[HSE06 hybrid DFT] V_O near the GeO₂/Ge(001) interface, 5.1 Å into the amorphous GeO2 from interface 2, total charge 0, reaction: Ge-Ge + H2O → Ge-OH + H-Ge (remark: one path at one site in one model; may include a change elsewhere in the stack; not checked against measurements): initial-state energy relative to the isolated neutral site and gas-phase H₂O = -0.29 eV, apparent activation energy relative to the separated neutral site and gas-phase H₂O = 0.27 eV, final-state energy relative to the isolated neutral site and gas-phase H₂O = -1.00 eV
[HSE06 hybrid DFT] V_O near the interface of HfO₂/SiO₂ on Si₀.₇₅Ge₀.₂₅(001) pseudomorphically strained to Si, 0.7 Å into the amorphous SiO2 from interface 1, the upper (001) face of Si0.75Ge0.25 against SiO2, total charge 0, reaction: Si-Si + H2O → Si-OH + H-Si (remark: one path at one site in one model; not checked against measurements): initial-state energy relative to the isolated neutral site and gas-phase H₂O = 0.04 eV, apparent activation energy relative to the separated neutral site and gas-phase H₂O = 0.71 eV, final-state energy relative to the isolated neutral site and gas-phase H₂O = -1.43 eV
[r2SCAN+rVV10] intact Si-O bond near the HfSiO₄/Si interface on the (001) face, 0.1 Å into the Si from interface 1, the upper (001) face of Si against HfSiO4, total charge 0, reaction: among the atoms of Si-O + H2O, a step that breaks O-H and forms Si-O and O-H (remark: one path at one site in one model; not checked against measurements): initial-state energy relative to the isolated neutral site and gas-phase H₂O = -0.55 eV, final-state energy relative to the isolated neutral site and gas-phase H₂O = 0.69 eV